DFT results

Task: estimate the SG4 result for the (10-10) face of Y2Zn6Ge3 (P-62m) (19.4 Å thick layer).
Answer: density of states within about 0.2 eV of the Fermi level 0.298 states/eV per atom

Task: estimate the r²SCAN+D3(BJ)-ATM+SOC result for a sheet of TiTe2 (P63mc) (1 layer).
Answer: density of states within about 0.2 eV of the Fermi level 0.431 states/eV per atom